| Crystal | Space group | System | Method | Remark | Result |
|---|---|---|---|---|---|
| BrCl2Rb | #194 | Se dopant on a Br site, 1 of 8 replaced | hybrid DFT (HSE06) | doubtful | computed max. energy gap near EF 1.575 eV |
| BiLuO6Sr2 | #12 | neutral Lu antisite on the Sr site, 30-atom cell, chemical potentials of the pure elements | SevenNet-0 (machine-learned potential) | - | ΔEf -1.8 eV |
| CaGeSeO6 | P312 | (11-20) surface, 4.9 Å film | DFT (r2SCAN) | - | ionization energy 6.8 eV |
| PdSn5 | #69 | Ga dopant on a Sn site (site 1 of 3), 1 of 20 replaced | DFT-PBEsol | - | DOS within ~0.4 eV of EF 0.432 states/eV per atom |
| SrHfCu4Al2 | P-6m2 | neutral Hf-on-Cu antisite (11-fold site), 32-atom cell | hybrid DFT (HSE06) | - | DOS within ~0.4 eV of EF 0.427 states/eV per atom |
| CaMgS2(001) slab | #63 | thickness t = 16.4 Å | PBEsol+D3(BJ) | doubtful: it includes the strain energy of another functional's geometry | surface formation energy 0.6 J m-2 |
| AgZnInTe3 | Cm | - | DFT-PBEsol | - | ΔEf -0.3 eV atom⁻¹ |
| NiPbTh | #216 | - | HSEsol+SOC | doubtful: the gap is so narrow that the bands may be crossed or inverted | computed E_gap 0.0 eV |
| Cu10HfZr5 | #139 | - | MACE-MPA-0 (machine-learned potential) | - | highest phonon frequency at q = 0 for the cell used in the calculation 181.4 cm^-1; excess enthalpy over a mechanical mixture of P4/mmm Zr3Cu5 and P4/mmm Hf3Cu5 -1.382 meV per atom |
| La2Pd6Zn | P-3m1 | (10-11) surface, 7.6 Å film | DFT (r2SCAN) | - | surface formation energy 1.3 J m-2 |
| C2InNb4Ni(11-20) slab | #187 | thickness t = 7.8 Å | BLYP | - | work function Φ 2.9 eV |
| AgI2Rb | #119 | neutral missing Ag atom, 36-atom cell, chemical potentials of the pure elements | PET-OMat-S+D3(BJ) (machine-learned potential) | - | ΔEf 0.3 eV |
| BiSbSe6Sn2 | #146 | - | r2SCAN+D3(BJ) | - | ΔEf -0.3 eV atom⁻¹ |
| MgPb4Se5 | C2/m | (110) surface, 12.0 Å film | HSEsol | - | computed E_gap 1.7 eV |
| Cr2O8Rb2Sr | #166 | - | DFT-PBEsol | doubtful | hole effective mass mh* harmonically averaged over directions 2.758 m_e |
| In3ScZr2(100) slab | #65 | thickness t = 13.2 Å | DFT (r2SCAN) | - | work function Φ 3.9 eV |
| AlAu(100) slab | #62 | thickness t = 6.2 Å | v2-sregTM | - | DOS within ~0.2 eV of EF 0.327 states/eV per atom |
| Ge2LaPtRh(100) slab | #129 | thickness t = 8.5 Å | BEEF-vdW | - | work function Φ 4.2 eV |
| CeOsSi3 | I4mm | (100) surface, 10.4 Å film | r2SCAN+rVV10 | doubtful: it includes the strain energy of another functional's geometry | surface formation energy 1.8 J m-2 |
| Ba4TeI4 | C2/m | (001) surface, 10.3 Å film | DFT-PBEsol | - | surface formation energy 0.1 J m-2 |
| AlB4Ga3N8 | #156 | Hg dopant on a B site (site 1 of 4), with 25% mercury | PBEsol+SOC | doubtful: the moment doesn't fit the electron count, so bands are partly filled on this k-mesh | net spin magnetisation per cell 0.779 Bohr magnetons; maximum spin magnetic moment on a single atom 0.555 Bohr magnetons; highest atom-resolved orbital moment mL in absolute value 0.009 Bohr magnetons |
| Zr2WMoS8 | Pm | Hf substituting for Zr (site 2 of 2), 1 in 8 | r2SCAN+D3(BJ) | - | substitution energy E_sub 0.1 eV |
| Al4Ir2NiRu(110) slab | #99 | thickness t = 10.5 Å | SOGGA | - | work function Φ 4.9 eV |
| I5Na4Rb(100) slab | #12 | thickness t = 13.4 Å | hybrid DFT (HSE06) | - | nearest-neighbor distance averaged over all atoms 3.190 Å; slab thickness between the outermost nuclei 12.52 Å; minimum nearest-neighbour distance 3.090 Å |